Within DFT-LDA, monoclinic (P21/c) HfO2 with Nb on 12.5% of the cation sites and N on 6.25% of the anion sites (stress-free, one quasi-random Hf28Nb4O60N4 cell) is found to have a mean static permittivity (at fixed strain) of 19.5, a lowest principal static permittivity (at fixed strain) of 15.5, a middle principal static permittivity (at fixed strain) of 21.1 and a highest principal static permittivity (at fixed strain) of 22.1.
polar orthorhombic ZrO₂ with both Ge substitution (6.25% of cation sites) and uncompensated O-site vacancies (3.12% of O sites) (zero stress, one Zr₃₀Ge₂O₆₂ special quasirandom structure (SQS)) was studied in DFT (PBEsol) (remark: not checked against measurements), where its mean static permittivity (at fixed strain) equals 30.9, its mean optical permittivity equals 5.59, its static permittivity along the long axis a (at fixed strain) equals 32.3, its static permittivity along b (at fixed strain) equals 29.3 and its static permittivity along the polar axis c (at fixed strain) equals 30.9.